{"compound": "Ca4Si6BC", "space_group": "R3", "method": "DFT-PBEsol", "remark": "doubtful: it includes the strain energy of another functional's geometry", "mixing energy relative to Ca2Si3C and Ca2Si3B in the R32 structure [meV per atom]": -13.52}